Simulation summary

At the PBEsol level, triclinic ZrCaNa2O4 (P-1, No. 2) (remark: doubtful) shows a hole conductivity effective mass (directional harmonic mean) of 1.408 m0.

According to r²SCAN, trigonal Cd2BaP2 (P-3m1, No. 164) (+0.5% biaxial strain in the (11-20) plane) has a hole conductivity effective mass (directional harmonic mean) of 0.191 m0.

According to PBEsol, rhombohedral AlScP2 (R3m, No. 160) has a hole conductivity effective mass (directional harmonic mean) of 0.575 m0.

At the GLLB-SC level, trigonal SnTiS2Se2 (P3m1, No. 156) shows a hole conductivity effective mass (directional harmonic mean) of 0.258 m0.

At the WC level, YAlO3 (R32) (remark: doubtful) shows a hole conductivity effective mass (directional harmonic mean) of 1.690 m0.

At the r2SCAN+D3(BJ) level, K2ZnSiH8 (P3m1) (remark: doubtful) shows a hole conductivity effective mass (directional harmonic mean) of 2.108 m0.

At the LDA level, monoclinic In2Zn3Si3N8 (Pm, No. 6) shows a hole conductivity effective mass (directional harmonic mean) of 0.824 m0.

According to optB88-vdW, Sn3SiO8 (R-3) (+0.5% biaxial strain in the (0001) plane) has a hole conductivity effective mass (directional harmonic mean) of 2.531 m0, an E_strained − E_unstrained of 0.804 meV per atom and a direction-averaged in-plane stress σ_ip (positive for tension) of 2.343 GPa.

At the PBEsol+U level, monoclinic ZnMg5O6 (C2/m, No. 12) (+3% shear strain between [001] and [010]) (remark: doubtful) shows a hole conductivity effective mass (directional harmonic mean) of 1.998 m0.

According to LDA, monoclinic MoWO6 (Pm, No. 6) (+2% biaxial strain in the (001) plane) (remark: doubtful) has a hole conductivity effective mass (directional harmonic mean) of 1.793 m0.

According to PBEsol, monoclinic NbTaLi2O6 (C2, No. 5) (+1.2% uniaxial strain along [010]) has a hole conductivity effective mass (directional harmonic mean) of 1.454 m0, an E_strained − E_unstrained of 0.683 meV per atom and a σ_uniaxial (tensile > 0) of 1.955 GPa.

At the PBE level, orthorhombic Ti3ZrO8 (C222, No. 21) (+2.4% shear strain between [100] and [010]) (remark: doubtful: the cells may differ in a second way, such as a distortion that only some of them made, so their differences needn't come from the stated change) shows a hole conductivity effective mass (directional harmonic mean) of 2.590 m0, an E_strained − E_unstrained of 0.724 meV per atom and a shear stress σ_s of 0.887 GPa.

According to PBEsol, rhombohedral ScAlYLaO6 (R3, No. 146) (remark: doubtful) has a hole conductivity effective mass (directional harmonic mean) of 1.905 m0.

According to TASK, tetragonal HfSi4C5 (I-4m2, No. 119) (remark: doubtful) has a hole conductivity effective mass (directional harmonic mean) of 0.615 m0.

At the mBJ level, Zn2SSe (P3m1) (-1% biaxial strain in the (0001) plane) shows a hole conductivity effective mass (directional harmonic mean) of 0.586 m0.

At the AM05 level, cubic Hf2CaSrO6 (Fm-3m, No. 225) (remark: doubtful) shows a hole conductivity effective mass (directional harmonic mean) of 1.226 m0.